Calculated properties

crystal; space group; measured; theory; result
hcp cobalt; P63/mmc; ordered moment = 1.72 μB (for Co, 0 K, neutron diffraction); r2SCAN; "average DOS within approximately ±0.2 eV of the Fermi level 0.784 states/eV per atom; avg. Fermi velocity vF 3.591 10⁵ m/s; DOS spin polarization near EF -69.15 %; largest atomic spin magnetic moment 1.771 μ_B"
PbSnO2; P4mm; -; rev-vdW-DF2; effective mass of electrons 0.29 m_0